First-principles data

crystal, case, theory, remark, 0 K thermochemical limit for the reaction [eV]
gas-phase electron-impact dissociative ionization MnO2F + e⁻ → F⁺ + MnO2 + 2e⁻, -, PBE0-D3(BJ)//ωB97X-D3(BJ), not checked against measurements; a ground state's spin is unsure, 21.63
gas-phase dissociative ionization e⁻ + Si(O)MeF → Si(O)Me + F⁺ + 2 e⁻, -, ωB97M-V//ωB97X-D3(BJ), not checked against measurements, 23.86
electron-impact fragmentation of ScCl3(C2H4) gas into the cation ScCl2(C2H4)⁺ and the atomic anion Cl⁻, -, CCSD(T)//ωB97X-D3(BJ), not checked against measurements, 8.19
the gas-phase ion-pair formation e⁻ + Mo(CO)5(CNMe) → Mo(CO)5⁺ + CNMe⁻ (as loosely held pieces) + e⁻, CNMe: methyl isocyanide, B2GP-PLYP-D3(BJ)//ωB97X-D3(BJ), not checked against measurements, 10.59
gas-phase dissociative ionization e⁻ + Mo(NtBu)Me → MoMe⁺ + NtBu + 2 e⁻, -, PBE0-D3(BJ)//ωB97X-D3(BJ), not checked against measurements, 11.36
gas-phase dissociative ionization e⁻ + GeMe2F → GeMeF⁺ + CH3 + 2 e⁻, -, ωB97M-V//ωB97X-D3(BJ), not checked against measurements, 10.60
the gas-phase dissociative ionization e⁻ + VO2 → VO + O⁺ + 2 e⁻, -, B2GP-PLYP-D3(BJ)//ωB97X-D3(BJ), not checked against measurements, 19.40
gas-phase dissociative ionization e⁻ + AlH2(OEt) → AlH2⁺ + OEt + 2 e⁻, -, r2SCAN-D4//ωB97X-D3(BJ), not checked against measurements; a structure keeps a stray imaginary mode, 11.91
gas-phase ion-pair formation e⁻ + ReO(NMe2) → ReO⁻ + NMe2⁺ + e⁻, -, ωB97M-V//ωB97X-D3(BJ), "not checked against measurements; a ground state's spin is unsure; the ion is taken intact, though it has a lower isomer", 11.09
gas-phase ion-pair formation e⁻ + SiH(OEt) → SiH⁻ + OEt⁺ (rearranged) + e⁻, -, PBE0-D3(BJ)//ωB97X-D3(BJ), not checked against measurements, 9.46
the gas-phase dissociative electron attachment e⁻ + AlMeF2 → AlF2 + CH3⁻, -, r2SCAN-D4//ωB97X-D3(BJ), not checked against measurements, 3.48
the gas-phase dissociative ionization e⁻ + BHBr2 → BBr2⁺ + H + 2 e⁻, -, PBE0-D3(BJ)//ωB97X-D3(BJ), not checked against measurements, 11.43
neutral loss of OH on electron ionization of gaseous Pb(OH)2 (products: Pb(OH)⁺ + OH + 2 e⁻), -, B2GP-PLYP-D3(BJ)//ωB97X-D3(BJ), not checked against measurements, 10.35
gas-phase ion-pair formation e⁻ + BCl2(dmae) → BCl(dmae)⁺ + Cl⁻ + e⁻, dmae: 2-dimethylaminoethoxo, ωB97M-V//ωB97X-D3(BJ), not checked against measurements, 5.84
gas-phase electron-impact dissociative ionization GeOBr + e⁻ → O⁺ + GeBr + 2e⁻, -, r2SCAN-D4//ωB97X-D3(BJ), not checked against measurements, 18.01
gas-phase electron-impact dissociative ionization LaCl2Br + e⁻ → Br⁺ + LaCl2 + 2e⁻, -, B2GP-PLYP-D3(BJ)//ωB97X-D3(BJ), not checked against measurements, 16.33
gas-phase electron-impact dissociative ionization SbH2Cl + e⁻ → H⁺ + SbHCl + 2e⁻, -, B2GP-PLYP-D3(BJ)//ωB97X-D3(BJ), not checked against measurements, 16.18
O-atom loss on electron ionization of gaseous IrOF3 (products: IrF3⁺ + O + 2 e⁻), -, r2SCAN-D4//ωB97X-D3(BJ), "not checked against measurements; includes a large, rough spin-orbit shift; a ground state's spin is unsure", 15.06
electron-impact fragmentation of HfOI2 gas into the cation HfOI⁺ and the atomic anion I⁻, -, ωB97M-V//ωB97X-D3(BJ), not checked against measurements, 8.11
gas-phase ion-pair formation e⁻ + Ru(allyl)I(CO)2 → Ru(allyl)(CO)2⁺ + I⁻ + e⁻, -, ωB97M-V//ωB97X-D3(BJ), not checked against measurements, 6.35
gas-phase dissociative electron attachment e⁻ + Hf(OMe)4(AsH3) → Hf(OMe)3(AsH3)⁻ (rearranged) + OCH3, -, r2SCAN-D4//ωB97X-D3(BJ), not checked against measurements, 4.15
VI(g) + e⁻ → V(g) + I⁻(g), -, PBE0-D3(BJ)//ωB97X-D3(BJ), not checked against measurements; a ground state's spin is unsure, 0.45
the gas-phase dissociative ionization e⁻ + SnCl3(NHMe) → SnCl2(NHMe)⁺ + Cl + 2 e⁻, -, ωB97M-V//ωB97X-D3(BJ), not checked against measurements, 11.42
gas-phase dissociative ionization e⁻ + As(NMe2)2 → As(NMe2) + NMe2⁺ + 2 e⁻, -, CCSD(T)//ωB97X-D3(BJ), "not checked against measurements; a ground state's spin is unsure; the ion is taken intact, though it has a lower isomer", 11.32
the gas-phase dissociative ionization e⁻ + HNEtMe → NEtMe⁺ (rearranged) + H + 2 e⁻, parent molecule: ethylmethylamine, PBE0-D3(BJ)//ωB97X-D3(BJ), -, 9.05
the gas-phase dissociative electron attachment e⁻ + nPrNH2 → nPr + NH2⁻, parent molecule: propylamine, r2SCAN-D4//ωB97X-D3(BJ), not checked against measurements, 2.72
gas-phase electron-impact dissociative ionization MoF3 + e⁻ → F⁺ + MoF2 + 2e⁻, -, B2GP-PLYP-D3(BJ)//ωB97X-D3(BJ), not checked against measurements, 22.80
Cl-atom loss on electron ionization of gaseous MoClBr (products: MoBr⁺ + Cl + 2 e⁻), -, CCSD(T)//ωB97X-D3(BJ), not checked against measurements, 11.98
the gas-phase ion-pair formation e⁻ + CHF2Cl → CHFCl⁺ + F⁻ + e⁻, -, CCSD(T)//ωB97X-D3(BJ), not checked against measurements, 10.11
electron-impact ion-pair formation from gas-phase W(C6H6) giving C6H6⁺ + W⁻, -, ωB97M-V//ωB97X-D3(BJ), not checked against measurements; a ground state's spin is unsure, 9.97
gas-phase dissociative ionization e⁻ + Ru(allyl)I(CO)3 → RuI(CO)3 + allyl⁺ + 2 e⁻, -, PBE0-D3(BJ)//ωB97X-D3(BJ), not checked against measurements, 10.64
the gas-phase ion-pair formation e⁻ + BCl2(NHMe) → BCl2⁻ + NHMe⁺ (rearranged) + e⁻, -, PBE0-D3(BJ)//ωB97X-D3(BJ), not checked against measurements, 10.38